{"formula": "CHCHCCHCHO* → CCHCCHCHO* + H* on Ru(0001)", "xc": "harmonic transition-state theory on rev-vdW-DF2", "remark": "this method missed its lab check on barriers", "log10 of the forward rate constant in s⁻¹ (200 °C)": 10.2, "log10 of the forward rate constant in s⁻¹ (300 °C)": 10.7, "log10 of the forward rate constant in s⁻¹ (400 °C)": 11.2, "log10 of the backward rate constant in s⁻¹ (300 °C, per site at unit coverages)": 7.9}
{"formula": "the reaction Zn(C2H5)* + IrF6* → Zn(C2H5)F* + IrF5* on Ir(111)", "xc": "harmonic transition-state theory on rev-vdW-DF2", "remark": "this method missed its lab check on barriers; a lower minimum lies just before the saddle", "log10 of the forward rate constant in s⁻¹ (200 °C, per site at unit coverages)": 5.7, "log10 of the forward rate constant in s⁻¹ (300 °C, per site at unit coverages)": 7.0, "log10 of the forward rate constant in s⁻¹ (400 °C, per site at unit coverages)": 7.9}
{"formula": "Mo(C₂H₅)F₄* → Mo(C₂H₄)F₄* + H* on Mo(110)", "xc": "harmonic transition-state theory on rev-vdW-DF2", "remark": "this method missed its lab check on barriers", "log10 of the forward rate constant in s⁻¹ (200 °C)": 8.9, "log10 of the forward rate constant in s⁻¹ (300 °C)": 9.6, "log10 of the forward rate constant in s⁻¹ (400 °C)": 10.1, "log10 of the backward rate constant in s⁻¹ (300 °C, per site at unit coverages)": 2.0}
{"formula": "CH₃Cl* → CH₃* + Cl* on Rh(211)", "xc": "harmonic transition-state theory on r2SCAN+rVV10//rev-vdW-DF2", "remark": "the same calculation in rev-vdW-DF2 missed its lab check on barriers; the slab's lower magnetic state isn't used", "log10 of the forward rate constant in s⁻¹ (200 °C)": 7.3, "log10 of the forward rate constant in s⁻¹ (300 °C)": 8.3, "log10 of the forward rate constant in s⁻¹ (400 °C)": 9.0, "log10 of the backward rate constant in s⁻¹ (300 °C, per site at unit coverages)": -6.9, "log10 of the reaction probability per collision from the gas (300 °C)": 0.0}